Relaxed structures from a DFT study of these cases:
- tetrakis(dimethylamido)hafnium adsorbed on a full inhibitor layer of (dimethylamino)dimethyl(octyl)silane (bound by SiMe2(nOct)(NMe2) + H* → SiC10H23* + C2H7N; 2.8 per nm²) on amorphous SiO2 with 4.1 OH per nm²
- the reaction O-H* + Hf(NMe2)4 → O-Hf(NMe2)3* + HNMe2 (Hf(NMe2)4 = tetrakis(dimethylamido)hafnium) at a full inhibitor layer of (dimethylamino)dimethyl(octyl)silane (bound by SiMe2(nOct)(NMe2) + H* → SiC10H23* + C2H7N; 2.8 per nm²) on amorphous SiO2 with 4.1 OH per nm²
- the reaction O-[C10H23Si]* + Hf(NMe2)4 → O-Hf(NMe2)3* + [C10H23Si]NMe2 (Hf(NMe2)4 = tetrakis(dimethylamido)hafnium) at a full inhibitor layer of (dimethylamino)dimethyl(octyl)silane (bound by SiMe2(nOct)(NMe2) + H* → SiC10H23* + C2H7N; 2.8 per nm²) on amorphous SiO2 with 4.1 OH per nm²
- tetrakis(dimethylamido)hafnium adsorbed on a full inhibitor layer of (dimethylamino)dimethyl(octyl)silane (bound by SiMe2(nOct)(NMe2) + H* → SiC10H23* + C2H7N; 2.8 per nm²), less one molecule per cell, on amorphous SiO2 with 4.1 OH per nm²
- the reaction O-H* + Hf(NMe2)4 → O-Hf(NMe2)3* + HNMe2 (Hf(NMe2)4 = tetrakis(dimethylamido)hafnium) at a full inhibitor layer of (dimethylamino)dimethyl(octyl)silane (bound by SiMe2(nOct)(NMe2) + H* → SiC10H23* + C2H7N; 2.8 per nm²), less one molecule per cell, on amorphous SiO2 with 4.1 OH per nm²
- the reaction O-[C10H23Si]* + Hf(NMe2)4 → O-Hf(NMe2)3* + [C10H23Si]NMe2 (Hf(NMe2)4 = tetrakis(dimethylamido)hafnium) at a full inhibitor layer of (dimethylamino)dimethyl(octyl)silane (bound by SiMe2(nOct)(NMe2) + H* → SiC10H23* + C2H7N; 2.8 per nm²), less one molecule per cell, on amorphous SiO2 with 4.1 OH per nm²

They can include metastable forms and reference structures, such as a clean host or a free molecule. Learned potentials proposed many of the starting structures, and made any amorphous part.

A slab (C46H117HfN3O60Si33), relaxed in r2SCAN+rVV10 with the first 34 atoms held:
260
Lattice="12.0481 0 0 -0.1842 12.0409 0 0 0 37.5" pbc="T T F"
H 6.495 8.504 6
H 1.397 2.37 6.221
H 5.891 4.253 6.189
H 11.44 11.547 6.236
O 0.269 11.591 6.618
O 0.771 2.226 6.933
O 8.161 3.645 7.092
H 10.633 4.226 7.212
Si 6.606 3.958 7.436
Si 6.571 8.685 7.449
Si 0.771 0.764 7.654
O 7.192 10.182 7.743
H 2.94 4.14 7.884
Si 9.444 3.98 8.027
O 5.941 2.668 8.148
O 7.549 7.546 8.092
O 5.076 8.57 8.086
O 2.237 0.405 8.21
O 6.488 5.182 8.481
O 9.145 0.083 8.704
O 11.695 0.874 8.784
O 9.067 5.368 8.81
O 3.884 10.753 8.875
O 9.703 2.679 8.951
Si 7.654 6.183 8.968
Si 7.948 10.878 9.001
Si 3.326 0.06 9.347
Si 10.2 1.178 9.301
Si 4.285 9.267 9.312
O 8.806 9.659 9.647
O 2.968 8.441 9.835
O 6.863 11.426 10.101
O 5.329 9.28 10.562
O 2.308 11.819 10.685
Si 3.009 4.297 9.321
O 3.053 5.892 9.432
O 4.48 1.155 9.66
Si 5.369 2.51 9.687
O 4.36 3.725 9.997
O 1.754 3.644 10.118
Si 2.847 7.015 10.539
O 7.352 6.393 10.561
O 10.286 1.072 10.909
O 6.481 2.617 10.897
O 1.367 6.814 11.163
Si 9.191 9.451 11.21
O 10.667 10.03 11.422
O 11.665 3.245 11.524
Si 1.229 3.351 11.623
O 4.116 7.024 11.564
O 8.994 7.945 11.748
Si 7.095 11.437 11.705
O 8.991 3.133 11.829
Si 10.407 2.325 11.941
Si 4.951 8.395 11.896
Si 7.668 7.035 12.018
Si 1.969 0.344 12.099
Si 7.557 2.411 12.114
O 8.198 10.351 12.091
O 7.848 0.826 12.16
O 1.934 1.977 12.161
O 0.284 11.872 12.311
O 6.38 7.94 12.503
O 1.558 4.641 12.58
Si 1.053 6.194 12.625
Si 11.389 10.638 12.729
O 5.833 11.092 12.651
O 3.906 9.255 12.793
O 11.562 6.341 13.13
O 7.957 5.999 13.247
O 0.232 9.381 13.203
O 2.725 11.7 13.23
O 10.709 1.806 13.433
H 4.828 5.799 13.383
O 1.879 7.2 13.617
O 7.189 2.764 13.676
O 10.343 11.238 13.829
Si 3.309 10.325 13.858
H 5.644 4.484 14.233
Si 1.111 8.511 14.236
C 4.936 5.308 14.348
Si 5.963 11.064 14.292
Si 10.36 0.67 14.537
H 0.504 2.759 14.454
H 3.964 4.868 14.597
O 6.4 0.527 14.72
Si 11.135 6.673 14.692
Si 8.215 6.362 14.847
O 9.615 7.227 14.792
O 2.201 9.566 14.767
H 1.966 3.67 14.855
H 6.959 9.124 14.93
O 7.089 10.087 14.89
O 4.498 10.706 14.863
Si 7.403 1.75 14.961
H 4.25 8.309 15.042
O 8.882 1.088 15.061
C 1.119 3.123 15.274
O 6.892 7.211 15.326
O 0.058 7.859 15.274
H 4.09 1.078 15.541
O 11.404 5.359 15.537
Si 5.442 6.431 15.744
O 11.379 0.706 15.782
H 1.512 2.25 15.794
H 3.195 7.217 15.863
O 8.452 5.293 16.029
C 4.155 7.739 15.965
H 3.852 2.683 16.238
O 6.927 2.362 16.389
Si 0.155 4.217 16.416
H 11.607 9.684 16.369
C 4.118 1.647 16.467
H 9.938 3.334 16.643
H 1.12 10.497 16.551
H 3.586 9.609 16.872
H 6.374 11.326 16.917
C 0.135 10.356 16.998
H 3.339 1.257 17.131
H 6.251 4.511 17.108
H 2.271 5.303 17.057
H 8.569 8.528 17.073
H 4.534 4.801 17.228
C 5.508 5.302 17.222
C 4.091 8.686 17.167
C 10.799 3.395 17.314
H 9.06 11.175 17.269
Si 11.375 11.982 17.252
Si 5.75 1.619 17.363
H 10.565 8.036 17.357
H 5.095 8.99 17.477
C 1.355 5.035 17.599
H 7.031 9.205 17.557
H 10.99 2.408 17.709
C 6.122 11.926 17.788
H 0.979 1.809 17.947
H 0.913 5.979 17.925
C 7.905 8.66 17.932
C 9.655 11.8 17.942
H 9.335 0.724 18.005
Hf 8.622 5.752 18.045
H 2.355 7.763 18.017
H 0.288 9.873 17.965
H 10.549 4.028 18.169
H 5.619 5.792 18.185
H 0.004 7.692 18.211
C 10.959 7.715 18.32
H 5.323 11.402 18.32
C 0.669 0.874 18.41
C 3.347 8.092 18.351
H 7.002 11.928 18.431
H 1.585 0.273 18.497
H 8.491 2.531 18.517
H 2.199 3.262 18.524
N 7.529 7.392 18.528
H 4.533 3.194 18.723
N 10.44 6.428 18.713
H 3.855 7.187 18.698
H 8.415 9.312 18.654
C 1.69 4.185 18.826
H 9.639 11.339 18.932
C 5.365 2.531 18.974
H 10.727 8.502 19.059
H 2.486 9.86 19.246
H 6.151 3.192 19.34
H 0.757 3.865 19.304
H 5.821 8.258 19.399
C 8.574 2.954 19.518
N 8.324 4.378 19.497
H 3.576 4.981 19.49
C 3.18 9.055 19.522
H 4.287 0.755 19.623
H 11.143 1.541 19.739
C 6.666 7.613 19.667
H 4.138 9.544 19.735
C 0.107 1.13 19.813
H 9.58 2.74 19.905
C 2.554 4.877 19.873
H 0.077 6.127 19.941
H 2.194 5.894 20.028
C 11.031 6.039 19.977
C 4.888 1.558 20.072
H 6.255 6.676 20.053
H 11.537 11.071 20.133
H 7.866 2.436 20.167
H 10.79 5.007 20.236
H 6.836 0.646 20.288
H 0.701 1.893 20.328
H 1.777 7.79 20.523
H 7.197 8.111 20.495
H 4.203 2.077 20.744
C -0.115 11.928 20.693
H 10.696 6.685 20.808
C 2.691 8.34 20.775
C 5.991 0.928 20.92
C 8.161 4.883 20.852
H 8.23 5.973 20.891
H 4.849 11.069 20.935
H 2.566 3.049 21.001
H 0.912 11.659 20.961
H 3.435 7.58 21.053
C 2.58 4.127 21.201
H 7.189 4.592 21.276
H 4.696 4.339 21.444
H 8.943 4.487 21.515
H 6.376 1.671 21.631
H 7.277 10.801 21.586
H 10.251 0.316 21.67
C 5.343 11.724 21.66
H 1.656 4.33 21.759
H 1.519 9.828 21.77
C 11.286 0.085 21.955
H 5.548 9.031 21.999
C 2.414 9.233 21.974
C 3.794 4.447 22.063
H 3.235 9.943 22.104
H 10.764 10.036 22.339
C 6.471 10.941 22.32
H 3.767 5.499 22.375
H 4.576 11.983 22.401
H 11.654 0.967 22.495
H 1.255 6.667 22.476
H 7.979 8.689 22.636
H 6.325 6.8 22.832
C 6.029 9.573 22.824
H 0.133 7.949 22.933
C 11.116 10.922 22.886
H 3.918 2.5 22.955
H 6.906 11.522 23.142
C 1.066 7.452 23.212
H 0.101 10.704 23.179
C 3.928 3.548 23.284
C 2.215 8.453 23.271
H 6.058 3.774 23.41
C 7.168 8.723 23.374
H 3.147 7.926 23.515
H 5.257 9.689 23.595
C 6.724 7.308 23.716
H 3.051 3.668 23.933
H 9.232 11.278 23.867
C 5.197 3.801 24.088
H 7.545 6.703 24.106
H 2.041 9.158 24.092
C 10.279 11.104 24.144
H 0.91 6.968 24.178
H 7.589 9.208 24.26
H 5.17 4.815 24.5
H 5.932 7.32 24.469
H 10.009 9.015 24.571
H 10.609 12.008 24.671
H 5.477 1.775 24.8
C 10.36 9.913 25.091
C 5.398 2.788 25.206
H 11.411 9.725 25.34
H 6.306 2.99 25.777
H 4.557 2.798 25.902
H 8.505 10.3 26.147
C 9.559 10.119 26.369
H 9.928 10.985 26.925
H 9.616 9.251 27.028

A slab (C48H124HfN4O60Si33), relaxed in r2SCAN+rVV10 with the first 34 atoms held:
270
Lattice="12.0481 0 0 -0.1842 12.0409 0 0 0 37.5" pbc="T T F"
H 6.495 8.504 6
H 1.397 2.37 6.221
H 5.891 4.253 6.189
H 11.44 11.547 6.236
O 0.269 11.591 6.618
O 0.771 2.226 6.933
O 8.161 3.645 7.092
H 10.633 4.226 7.212
Si 6.606 3.958 7.436
Si 6.571 8.685 7.449
Si 0.771 0.764 7.654
O 7.192 10.182 7.743
H 2.94 4.14 7.884
Si 9.444 3.98 8.027
O 5.941 2.668 8.148
O 7.549 7.546 8.092
O 5.076 8.57 8.086
O 2.237 0.405 8.21
O 6.488 5.182 8.481
O 9.145 0.083 8.704
O 11.695 0.874 8.784
O 9.067 5.368 8.81
O 3.884 10.753 8.875
O 9.703 2.679 8.951
Si 7.654 6.183 8.968
Si 7.948 10.878 9.001
Si 3.326 0.06 9.347
Si 10.2 1.178 9.301
Si 4.285 9.267 9.312
O 8.806 9.659 9.647
O 2.968 8.441 9.835
O 6.863 11.426 10.101
O 5.329 9.28 10.562
O 2.308 11.819 10.685
Si 3.013 4.304 9.314
O 3.081 5.9 9.405
O 4.478 1.154 9.657
Si 5.362 2.51 9.679
O 4.353 3.721 9.997
O 1.749 3.676 10.113
Si 2.864 7.011 10.521
O 7.375 6.378 10.576
O 10.275 1.078 10.909
O 6.478 2.616 10.875
O 1.379 6.808 11.127
Si 9.172 9.445 11.221
O 10.631 10.072 11.44
O 11.663 3.25 11.499
Si 1.226 3.366 11.614
O 4.122 7.019 11.553
Si 7.081 11.432 11.704
O 8.974 3.144 11.805
O 8.985 7.941 11.774
Si 10.395 2.347 11.92
Si 4.955 8.391 11.896
Si 1.971 0.369 12.09
O 1.959 2.005 12.149
Si 7.546 2.412 12.09
Si 7.67 7.003 12.06
O 8.182 10.349 12.101
O 7.832 0.825 12.152
O 0.261 11.959 12.272
O 6.377 7.93 12.503
O 1.532 4.656 12.579
Si 1.038 6.211 12.586
O 5.816 11.062 12.637
Si 11.392 10.71 12.707
O 3.895 9.24 12.791
O 11.528 6.389 13.022
O 0.318 9.48 13.09
O 2.708 11.7 13.224
H 4.745 5.793 13.29
O 7.917 5.981 13.319
O 10.684 1.862 13.424
O 7.149 2.768 13.64
O 1.829 7.218 13.605
Si 3.303 10.322 13.847
O 10.399 11.299 13.871
H 5.608 4.48 14.098
C 4.886 5.287 14.241
Si 1.096 8.574 14.168
Si 5.959 11.018 14.278
Si 10.338 0.746 14.542
H 0.422 2.876 14.505
H 3.929 4.824 14.508
Si 11.11 6.752 14.568
O 6.397 0.486 14.669
O 9.58 7.214 14.711
H 1.994 3.639 14.775
O 2.196 9.575 14.765
Si 7.345 1.745 14.917
H 6.91 9.069 14.919
O 7.074 10.031 14.876
O 4.492 10.68 14.86
O 8.839 1.121 15.037
Si 8.174 6.374 14.958
O -0.058 8.014 15.148
H 4.044 1.062 15.322
C 1.125 3.203 15.268
O 6.806 7.24 15.296
H 4.229 8.474 15.405
O 11.531 5.513 15.475
Si 5.386 6.377 15.662
O 11.304 0.905 15.817
H 1.458 2.317 15.805
H 3.119 7.202 15.834
H 3.733 2.607 16.116
C 4.095 7.632 16.079
H 11.732 9.965 16.237
C 4.021 1.566 16.285
O 6.791 2.35 16.309
O 8.423 5.533 16.305
Si 0.344 4.443 16.395
H 9.98 9.059 16.39
H 1.152 10.882 16.552
H 10.192 3.535 16.793
H 10.264 6.755 16.796
H 3.231 1.11 16.893
H 2.648 5.121 16.907
H 8.437 8.417 16.94
C 0.169 10.626 16.948
H 6.685 11.445 16.919
H 6.337 4.492 16.981
C 5.557 5.236 17.112
H 3.313 10.083 17.073
Si 5.616 1.563 17.245
H 4.607 4.705 17.204
C 9.478 8.586 17.231
Si 11.504 0.148 17.284
H 9.033 11.304 17.297
C 1.7 5.228 17.443
H 2.095 8.887 17.413
C 11.009 3.82 17.456
C 4.099 8.147 17.516
H 1.557 6.304 17.572
N 10.117 7.32 17.627
H 0.09 7.934 17.588
C 3.074 9.25 17.741
C 6.032 11.878 17.676
H 8.505 2.965 17.785
H 5.097 8.523 17.758
H 5.175 11.207 17.781
H 0.332 10.081 17.879
H 9.255 0.857 18.009
H 0.913 2.021 17.964
H 5.702 5.775 18.047
C 9.604 11.949 17.97
H 11.22 3.007 18.138
H 10.653 4.654 18.074
H 9.504 9.252 18.09
H 3.911 7.317 18.208
C 11.404 7.542 18.291
C 0.623 1.082 18.432
H 1.546 0.49 18.472
H 4.244 3.042 18.552
Hf 8.451 6.063 18.605
H 7.506 9.352 18.608
H 6.58 11.86 18.618
H 2.021 3.471 18.663
H 11.764 6.61 18.721
C 5.111 2.442 18.84
C 1.786 4.533 18.81
C 8.413 2.923 18.866
H 9.583 11.508 18.97
H 7.658 2.163 19.1
H 11.268 8.254 19.101
H 5.837 3.157 19.23
C 2.989 9.742 19.185
H 2.652 10.783 19.212
H 9.357 2.555 19.298
H 0.799 4.542 19.288
N 7.055 7.394 19.3
H 4.242 0.535 19.445
N 8.068 4.209 19.415
H 3.813 4.957 19.428
C 6.999 8.838 19.421
H 5.96 9.186 19.415
H 4.001 9.754 19.604
H 2.029 7.882 19.7
C 2.795 5.092 19.805
C 0.137 1.31 19.869
C 4.665 1.43 19.919
H 11.16 1.701 19.873
H 2.655 6.171 19.916
H 5.128 7.23 20.147
C 2.089 8.901 20.094
H 1.064 9.29 20.064
H 6.072 5.744 20.202
H 11.538 11.263 20.169
H 6.698 0.815 20.348
H 10.504 4.425 20.341
N 9.645 6.352 20.291
C 6.142 6.829 20.287
H 0.75 2.075 20.361
H 7.428 9.189 20.374
H 3.843 1.852 20.508
H 9.22 8.403 20.574
C 0.176 0.038 20.708
C 7.826 4.059 20.844
H 11.608 5.739 20.8
H 1.036 11.758 20.824
C 5.762 0.991 20.887
C 10.562 5.387 20.854
H 2.614 3.341 21.023
H 6.84 3.619 21.039
C 9.757 7.579 21.045
H 4.958 10.985 20.954
C 2.653 4.425 21.167
H 10.807 7.895 21.165
H 8.569 3.387 21.299
H 6.454 7.069 21.316
H 7.881 5.016 21.361
C 2.564 8.853 21.54
H 5.982 1.808 21.584
H 1.683 4.7 21.605
H 3.598 8.482 21.561
H 4.719 4.386 21.75
C 5.227 11.774 21.665
H 10.358 5.209 21.923
H 2.611 9.873 21.945
H 7.273 11.188 21.915
H 10.539 0.517 21.954
H 1.662 6.968 22.038
C 11.58 0.192 22.078
C 3.769 4.772 22.143
H 9.357 7.465 22.069
H 3.879 5.862 22.189
H 10.932 10.15 22.318
H 4.332 11.946 22.278
C 1.708 7.983 22.45
H 0.678 8.354 22.45
H 5.783 9.21 22.393
C 6.37 11.27 22.536
H 0.038 0.993 22.632
C 11.434 10.945 22.887
H 2.697 2.316 22.986
H 0.429 10.622 22.998
H 4.436 2.302 23.191
H 8.139 9.289 23.212
C 6.091 9.917 23.175
H 6.604 12.008 23.314
C 3.543 4.223 23.549
C 3.506 2.698 23.617
H 6.769 7.25 23.749
H 2.603 4.626 23.947
H 3.257 7.54 23.903
C 2.238 7.937 23.876
C 7.295 9.349 23.911
H 5.238 9.996 23.861
H 4.335 4.587 24.213
H 9.76 11.393 24.164
H 2.268 8.939 24.313
C 10.798 11.051 24.266
H 1.617 7.311 24.52
C 7.037 7.978 24.521
H 10.274 8.978 24.459
H 7.603 10.05 24.694
H 11.318 11.822 24.848
C 3.326 2.173 25.035
H 7.916 7.598 25.045
C 10.825 9.734 25.031
H 3.308 1.081 25.059
H 11.859 9.375 25.087
H 6.212 8.017 25.236
H 2.389 2.531 25.468
H 4.139 2.508 25.684
C 10.245 9.844 26.434
H 9.207 10.185 26.405
H 10.264 8.885 26.955
H 10.809 10.561 27.035

A slab (C48H124HfN4O60Si33), relaxed in r2SCAN+rVV10 with the first 34 atoms held:
270
Lattice="12.0481 0 0 -0.1842 12.0409 0 0 0 37.5" pbc="T T F"
H 6.495 8.504 6
H 1.397 2.37 6.221
H 5.891 4.253 6.189
H 11.44 11.547 6.236
O 0.269 11.591 6.618
O 0.771 2.226 6.933
O 8.161 3.645 7.092
H 10.633 4.226 7.212
Si 6.606 3.958 7.436
Si 6.571 8.685 7.449
Si 0.771 0.764 7.654
O 7.192 10.182 7.744
H 2.94 4.14 7.884
Si 9.444 3.98 8.027
O 5.941 2.668 8.148
O 7.549 7.546 8.092
O 5.076 8.57 8.086
O 2.237 0.405 8.21
O 6.488 5.182 8.481
O 9.145 0.083 8.704
O 11.695 0.874 8.784
O 9.067 5.368 8.81
O 3.884 10.753 8.875
O 9.703 2.679 8.951
Si 7.654 6.183 8.968
Si 7.948 10.878 9.001
Si 3.326 0.06 9.347
Si 10.2 1.178 9.301
Si 4.285 9.267 9.312
O 8.806 9.659 9.647
O 2.968 8.441 9.835
O 6.863 11.426 10.101
O 5.329 9.28 10.562
O 2.308 11.819 10.685
Si 3 4.326 9.342
O 2.931 5.913 9.54
O 4.467 1.178 9.668
Si 5.364 2.533 9.681
O 4.382 3.774 9.976
O 1.798 3.623 10.175
O 7.282 6.494 10.497
Si 2.788 7.053 10.653
O 10.341 1.085 10.903
O 6.514 2.657 10.854
Si 9.216 9.481 11.205
O 10.709 10.018 11.41
O 1.375 6.801 11.452
O 11.746 3.283 11.578
O 4.099 7.064 11.629
Si 1.317 3.354 11.699
O 9.003 7.977 11.73
Si 7.116 11.493 11.692
O 9.068 3.167 11.769
Si 10.476 2.345 11.919
Si 7.659 7.083 11.942
Si 4.963 8.422 11.929
Si 7.62 2.461 12.044
Si 2.035 0.355 12.119
O 7.919 0.875 12.076
O 8.222 10.392 12.101
O 2.03 1.982 12.219
O 0.317 11.954 12.265
O 6.406 7.968 12.52
O 1.693 4.586 12.718
Si 11.512 10.654 12.656
O 5.851 11.23 12.652
O 7.967 5.869 12.94
O 3.968 9.303 12.855
Si 1.175 6.121 12.954
O 0.523 9.479 13.013
O 2.768 11.699 13.259
O 10.768 1.828 13.413
H 5.535 4.973 13.457
O 7.255 2.809 13.594
O 11.845 5.991 13.848
O 1.97 7.261 13.829
O 10.47 11.201 13.791
Si 3.389 10.359 13.943
H 10.197 4.239 14.192
H 3.955 5.117 14.215
Si 1.185 8.642 14.229
H 7.901 10.092 14.156
Si 5.998 11.236 14.296
C 4.986 4.81 14.387
Si 8.573 5.765 14.45
Si 10.408 0.649 14.463
H 4.993 3.736 14.582
O 9.612 7.023 14.584
O 6.304 0.72 14.742
O 9.394 4.378 14.704
O 8.861 0.916 14.834
O 7.183 10.255 14.779
Si 7.499 1.802 14.873
O 2.278 9.631 14.883
O 4.595 10.754 14.924
Si 11.136 6.858 15.13
H 4.16 7.586 15.111
H 5.816 8.208 15.126
O -0.061 8.252 15.155
O 7.399 5.828 15.522
H 1.69 5.417 15.68
C 5.107 7.57 15.655
O 11.341 0.772 15.758
Si 5.753 5.821 15.76
H 2.864 4.163 16.019
H 10.205 10.088 16.105
O 7.292 2.43 16.343
C 2.407 5.066 16.424
H 8.804 8.008 16.389
H 4.385 0.734 16.512
H 3.171 5.832 16.532
H 11.496 4.066 16.603
H 4.937 8.031 16.632
H 4.353 2.492 16.656
O 11.114 6.39 16.653
H 1.654 11.475 16.745
H 0.558 2.73 16.881
H 1.232 7.416 17.01
H 11.63 9.561 16.964
C 10.788 10.251 17.012
H 7.816 11.638 17.061
C 4.658 1.571 17.155
H 7.265 7.871 17.23
H 6.152 11.093 17.206
Si 11.373 12.002 17.196
H 9.336 5.063 17.343
C 8.275 8.293 17.291
H 8.149 9.383 17.274
C 0.069 3.587 17.356
Si 6.483 1.539 17.532
H 4.734 4.367 17.515
C 5.541 5.103 17.488
H 1.767 0.952 17.617
H 6.457 4.526 17.622
C 6.883 11.799 17.605
C 1.153 11.987 17.577
H 10.161 9.949 17.85
H 9.285 3.442 17.981
Si 1.454 4.658 17.964
H 9.686 1.296 18.079
H 4.085 1.478 18.076
H 11.471 3.216 18.144
C 1.505 7.446 18.058
H 2.591 7.573 18.144
C 9.129 4.492 18.253
H 3.258 10.238 18.351
C 10.513 0.747 18.535
H 8.076 4.642 18.484
H 5.965 6.982 18.503
N 8.964 7.858 18.489
H 1.044 8.33 18.517
H 7.066 11.516 18.646
H 2.955 2.885 18.684
C 5.367 6.08 18.659
H 4.325 6.425 18.691
Hf 10.662 6.679 18.717
N 1.036 6.237 18.772
H 0.836 10.312 18.902
C 1.42 11.237 18.885
H 3.486 11.792 19.124
H 11.059 1.44 19.172
C 6.901 2.218 19.217
C 2.366 3.619 19.24
C 2.877 10.882 19.155
H 9.896 12.016 19.176
H 6.932 3.301 19.257
H 7.919 1.878 19.442
N 9.977 4.903 19.368
H 0.875 2.118 19.607
H 7.18 8.204 19.565
C 8.257 8.417 19.626
H 8.342 9.518 19.661
H 10.921 9.677 19.708
H 1.041 11.827 19.728
H 3.093 4.204 19.81
H 6.829 5.29 20.002
C 5.75 5.48 20.011
H 5.644 0.676 20.105
H 5.269 4.501 20.129
C 1.601 6.34 20.136
H 2.692 6.29 20.108
C 1.415 2.872 20.186
H 4.967 9.227 20.236
C 5.952 1.71 20.303
H 5.026 2.297 20.281
H 10.056 3.006 20.269
C 9.785 4.044 20.507
N 11.051 7.724 20.472
H 2.521 9.265 20.546
C 3.067 10.217 20.513
H 0.639 3.542 20.577
H 1.307 7.295 20.565
H 8.624 8.018 20.571
C 11.1 9.157 20.648
H 5.087 10.911 20.677
H 8.736 4.024 20.837
H 1.229 5.545 20.78
C 4.526 9.994 20.885
H 2.876 1.503 20.971
H 0.028 9.49 21.04
H 5.812 7.347 21.078
C 5.418 6.337 21.225
H 4.332 6.444 21.312
H 2.6 10.854 21.277
C 2.101 2.179 21.355
H 10.391 4.357 21.357
H 10.339 9.501 21.369
H 0.615 0.647 21.586
H 7.428 1.097 21.736
C 6.563 1.774 21.697
H 7.987 5.87 21.727
H 11.187 6.015 21.706
C 11.137 7.101 21.776
H 6.963 2.781 21.868
H 2.626 2.923 21.968
C 1.128 1.384 22.218
H 6.793 9.023 22.151
H -0.02 7.431 22.338
C 4.735 9.63 22.35
H 10.26 7.355 22.396
C 5.983 5.761 22.525
H 5.09 0.467 22.553
H 0.341 2.048 22.597
H 5.784 4.681 22.552
H 4.329 8.631 22.554
H 6.575 10.705 22.574
C 7.484 6.011 22.689
C 5.58 1.418 22.801
H 4.778 2.166 22.827
C 6.196 9.696 22.777
H 2.707 0.165 23.018
H 7.64 7.063 22.955
H 4.155 10.323 22.975
H 0.379 10.947 23.273
C 1.797 0.659 23.38
H 8.079 4.077 23.417
H 5.448 6.187 23.379
C 8.155 5.124 23.734
H 9.225 5.355 23.762
C 0.716 11.661 24.037
H 2.134 1.388 24.127
H 7.012 0.551 24.152
C 6.214 1.305 24.18
C 6.397 9.358 24.247
H 12.04 0.103 24.42
H 6.702 2.254 24.44
H 6.052 8.345 24.468
H 7.448 9.423 24.539
H 2.313 10.43 24.773
H 5.831 10.043 24.885
H 4.687 0.015 24.968
H 0.196 9.101 25.03
C 7.568 5.273 25.133
H 6.52 4.967 25.163
C 1.401 10.898 25.164
C 5.21 0.934 25.262
H 4.436 1.709 25.323
H 7.619 6.313 25.468
C 0.506 9.832 25.782
H 8.109 4.662 25.858
H 1.728 11.605 25.934
H 11.648 10.277 26.201
C 5.835 0.737 26.637
H 1.013 9.292 26.583
H 6.441 12.022 26.566
H 6.329 1.665 26.945
H 4.162 11.409 27.413
C 4.816 0.316 27.687
H 4.022 1.061 27.782
H 5.275 0.19 28.669
